[DFT (PBEsol)] Zr6CuSi2 in P-62m: c44 = 65.51 GPa, VRH Poisson's ratio = 0.309, speed of sound (longitudinal, polycrystalline) = 5.585 km/s, S-wave velocity of the polycrystalline material = 2.938 km/s, Debye temperature ΘD from the average sound velocity = 366.5 K
[PET-OMAD-S (machine-learned potential)] L11 PtPd in R-3m: c44 = 38.18 GPa, VRH Poisson's ratio = 0.397, speed of sound (longitudinal, polycrystalline) = 4.263 km/s, S-wave velocity of the polycrystalline material = 1.761 km/s, Debye temperature ΘD from the average sound velocity = 242.1 K
[PET-MAD-S 1.6 (machine-learned potential)] tetragonal VTaRh6 in P4/mmm: c44 = 171.8 GPa, VRH Poisson's ratio = 0.253, speed of sound (longitudinal, polycrystalline) = 5.772 km/s, S-wave velocity of the polycrystalline material = 3.318 km/s, Debye temperature ΘD from the average sound velocity = 455.7 K
[PET-OMat-S (machine-learned potential)] tetragonal Ta3PdZn2 in P4/mmm: c44 = 119.2 GPa, VRH Poisson's ratio = 0.309, speed of sound (longitudinal, polycrystalline) = 4.438 km/s, S-wave velocity of the polycrystalline material = 2.334 km/s, Debye temperature ΘD from the average sound velocity = 307.2 K
[SevenNet-0 (machine-learned potential)] YCd2AsO6 in R3: c44 = 67.91 GPa, VRH Poisson's ratio = 0.307, speed of sound (longitudinal, polycrystalline) = 5.894 km/s, S-wave velocity of the polycrystalline material = 3.108 km/s, Debye temperature ΘD from the average sound velocity = 444.4 K
[DFT (PBEsol)] cubic Cs3SeO4H in P-43m: c44 = 10.58 GPa, VRH Poisson's ratio = 0.280, speed of sound (longitudinal, polycrystalline) = 2.901 km/s, S-wave velocity of the polycrystalline material = 1.602 km/s, Debye temperature ΘD from the average sound velocity = 182.6 K
[MACE-MPA-0 (machine-learned potential)] CoLi7 in I4/mmm: c44 = 16.64 GPa, VRH Poisson's ratio = 0.335, speed of sound (longitudinal, polycrystalline) = 4.910 km/s, S-wave velocity of the polycrystalline material = 2.447 km/s, Debye temperature ΘD from the average sound velocity = 317.8 K
[PET-OMat-S (machine-learned potential)] rhombohedral Mg7S3SeTe3 in R3m: c44 = 11.52 GPa, VRH Poisson's ratio = 0.342, speed of sound (longitudinal, polycrystalline) = 4.477 km/s, S-wave velocity of the polycrystalline material = 2.195 km/s, Debye temperature ΘD from the average sound velocity = 241.1 K
[DFT (PBEsol)] half-Heusler TaIrGe: c44 = 101.2 GPa, VRH Poisson's ratio = 0.332, speed of sound (longitudinal, polycrystalline) = 4.820 km/s, S-wave velocity of the polycrystalline material = 2.415 km/s, Debye temperature ΘD from the average sound velocity = 309.7 K
[DFT (PBEsol)] TeO3 in R-3c, at 6 GPa: c44 = 175.6 GPa, VRH Poisson's ratio = 0.175, speed of sound (longitudinal, polycrystalline) = 6.454 km/s, S-wave velocity of the polycrystalline material = 4.049 km/s, Debye temperature ΘD from the average sound velocity = 596.1 K
[PET-OMat-S+D3(BJ) (machine-learned potential)] rhombohedral Ac2SH4 in R-3m: c44 = 32.53 GPa, S-wave velocity of the polycrystalline material = 2.336 km/s, Debye temperature ΘD from the average sound velocity = 310.9 K
[PET-OMAD-S (machine-learned potential)] In4BPSb4 in R3m: c44 = 18.90 GPa, VRH Poisson's ratio = 0.316, estimated Vickers hardness (empirical correlation) = 3.153 GPa, speed of sound (longitudinal, polycrystalline) = 3.711 km/s, S-wave velocity of the polycrystalline material = 1.925 km/s, Debye temperature ΘD from the average sound velocity = 208.5 K
[PET-OMAD-S (machine-learned potential)] rhombohedral Pd2In in R3m: c44 = 59.21 GPa, VRH Poisson's ratio = 0.370, speed of sound (longitudinal, polycrystalline) = 4.052 km/s, S-wave velocity of the polycrystalline material = 1.839 km/s, Debye temperature ΘD from the average sound velocity = 241.3 K
[DFT (PBEsol)] TiCo7 in Fm-3m: c44 = 152.8 GPa, maximum spin magnetic moment on a single atom = 1.462 Bohr magnetons, VRH Poisson's ratio = 0.295, speed of sound (longitudinal, polycrystalline) = 6.345 km/s, S-wave velocity of the polycrystalline material = 3.420 km/s, Debye temperature ΘD from the average sound velocity = 514.7 K
[DFT (PBEsol)] tetragonal ScPd5S in P4/mmm: c44 = 56.26 GPa, VRH Poisson's ratio = 0.349, speed of sound (longitudinal, polycrystalline) = 5.050 km/s, S-wave velocity of the polycrystalline material = 2.434 km/s, Debye temperature ΘD from the average sound velocity = 328.6 K
[HISS] Li3VTe4 in P-43m: c44 = 1.69 GPa, VRH Poisson's ratio = 0.314
[SevenNet-0 (machine-learned potential)] RbLiPtF6 in P312: c44 = 11.77 GPa, VRH Poisson's ratio = 0.317, speed of sound (longitudinal, polycrystalline) = 3.051 km/s, S-wave velocity of the polycrystalline material = 1.579 km/s, Debye temperature ΘD from the average sound velocity = 204.5 K
[PET-OMAD-S (machine-learned potential)] hexagonal CaAl2Si2 in P63/mmc: c44 = 26.27 GPa, VRH Poisson's ratio = 0.280, speed of sound (longitudinal, polycrystalline) = 6.466 km/s, S-wave velocity of the polycrystalline material = 3.576 km/s, Debye temperature ΘD from the average sound velocity = 432.4 K; vs experimental value: CaAl2Si2 (CaAl2Si2 type, P-3m1): Debye temperature 390 K (calorimetric, relaxation calorimetry)
[PET-OMat-S (machine-learned potential)] trigonal LiHgSBr in P3m1: c44 = 6.98 GPa, VRH Poisson's ratio = 0.351, speed of sound (longitudinal, polycrystalline) = 2.991 km/s, S-wave velocity of the polycrystalline material = 1.434 km/s, Debye temperature ΘD from the average sound velocity = 160.3 K
[MACE-MPA-0 (machine-learned potential)] tetragonal LaOs2Al2B in P4/mmm: c44 = 66.89 GPa, VRH Poisson's ratio = 0.269, speed of sound (longitudinal, polycrystalline) = 5.304 km/s, S-wave velocity of the polycrystalline material = 2.981 km/s, Debye temperature ΘD from the average sound velocity = 384.7 K
[PET-OMat-S (machine-learned potential)] In2GaAl3P6 in P3m1: c44 = 34.33 GPa, VRH Poisson's ratio = 0.265, estimated Vickers hardness (empirical correlation) = 6.022 GPa, speed of sound (longitudinal, polycrystalline) = 6.007 km/s, S-wave velocity of the polycrystalline material = 3.395 km/s, Debye temperature ΘD from the average sound velocity = 397.4 K
[r2SCAN meta-GGA] cubic CoNi7 in Fm-3m: c44 = 147.8 GPa, maximum spin magnetic moment on a single atom = 1.963 Bohr magnetons, VRH Poisson's ratio = 0.284, speed of sound (longitudinal, polycrystalline) = 6.218 km/s, S-wave velocity of the polycrystalline material = 3.412 km/s, Debye temperature ΘD from the average sound velocity = 515.9 K
[PET-OMat-S (machine-learned potential)] tetragonal Ni2AuCu in P4/mmm: c44 = 90.23 GPa, VRH Poisson's ratio = 0.346, speed of sound (longitudinal, polycrystalline) = 4.539 km/s, S-wave velocity of the polycrystalline material = 2.200 km/s, Debye temperature ΘD from the average sound velocity = 314.8 K
[PET-OMat-S (machine-learned potential)] Ti3MoAl2C2 in P3m1: c44 = 115.4 GPa, VRH Poisson's ratio = 0.195, speed of sound (longitudinal, polycrystalline) = 7.881 km/s, S-wave velocity of the polycrystalline material = 4.850 km/s, Debye temperature ΘD from the average sound velocity = 665.3 K